Computed values

According to r2SCAN shifted to the HSE06 gap, ScWN3 [P21/m] has an energy at which direct absorption first reaches 1 per micrometre of 2.83 eV, a theoretical excess of the optical onset over the energy gap of 0.23 eV, an energy at which direct absorption first reaches 10 per micrometre of 3.09 eV, a direct absorption coefficient at 589 nm of 0.00 per μm and an ideal PCE at 0.5 μm absorber thickness (direct transitions only) of 6.1 %.